LDA gives the (110) surface of CrS2 (I-42d) (7.2 Å film) (remark: doubtful: the cells may differ in a second way, such as a distortion that only some of them made, so their differences needn't come from the stated change) a mean distance to the nearest neighbour of 2.145 Å, a distance between the film's outermost nuclei of 5.280 Å and a shortest distance between two atoms of 2.091 Å. MACE-MPA-0 (machine-learned potential) gives monoclinic ZrHfNiCo<sub>3</sub>Si<sub>4</sub> (P2) a volume of 13.6 Å³ per atom. PBEsol predicts that a neutral Va<sub>Al</sub> center (next to 9 Al and 5 Ru) in tetragonal Al<sub>3</sub>Ru<sub>2</sub> (I4/mmm) (45-atom host supercell, Ru-rich regime) (remark: doubtful) has a formation energy of 1.81 eV. RPBE gives monoclinic NbTaAl<sub>2</sub>O<sub>8</sub> (Cm) (remark: doubtful: it includes the strain energy of another functional's geometry) a formation energy of -2.67 eV per atom. PBE gives a neutral Si-on-Ir antisite in IrNi3Si4 (Pm) (32-atom cell, from the pure elements) a formation energy of 2.99 eV. PBE+D3(BJ) predicts that a (0001)-oriented surface of hexagonal close-packed K (film 7.8 angstroms in thickness) has a work function of 2.46 eV. Experimentally, K (Im-3m) has a work function of 2.2 eV (value at 0 K). GLLB-SC gives Al3GaP4 (P-43m) a calculated band gap of 2.71 eV. PBE gives a (010)-oriented surface of orthorhombic NiPtCo (Imm2) (film 5.4 angstroms in thickness) a work function of 4.96 eV. PBE gives a neutral Va<sub>N</sub> center (site 1 of 8) in monoclinic HfSn<sub>2</sub>GeSi<sub>2</sub>N<sub>8</sub> (Pm) (28 atoms per supercell, pure elements as reference) (remark: doubtful: it includes the strain energy of another functional's geometry) a formation energy of 0.85 eV. rev-vdW-DF2 predicts that monoclinic PtSn<sub>3</sub>Se<sub>8</sub> (C2/m) has a mean spacing of the layers of 5.919 Å. r2SCAN+rVV10 predicts that a neutral Va<sub>O</sub> center (next to 3 Al and 1 Zn) in rhombohedral Al<sub>3</sub>GaZn<sub>2</sub>O<sub>8</sub> (R-3m) (28 atoms per supercell, pure elements as reference) (remark: doubtful: it includes the strain energy of another functional's geometry) has a formation energy of 6.60 eV. MACE-MPA-0 (machine-learned potential) gives a (010)-oriented surface of orthorhombic TiO<sub>2</sub> (Pnma) (film 7.5 angstroms in thickness) (remark: doubtful) a surface energy of 0.41 J/m². Experimentally, TiO2 (rutile, P42/mnm) has a mean surface energy of 2.2 J/m² (anhydrous surface).